First-principles data

According to DFT-r2SCAN, wolframite indium orthotantalate (gap: G0W0, wavelength: 589, thickness: 500) has a computed Kane energy at the minimum direct band gap of 0.18 eV. At the DFT-r2SCAN level, calcite-type aluminium orthoborate (gap: HSE06, wavelength: 193, thickness: 500) shows a computed Kane energy at the minimum direct band gap of 0.20 eV.